{"compound": "tripotassium sodium disulfate", "space_group": "P-3m1, No. 164", "system": "face: (1 1 2)", "method": "r²SCAN", "{112} Wulff area fraction [%]": 0.0}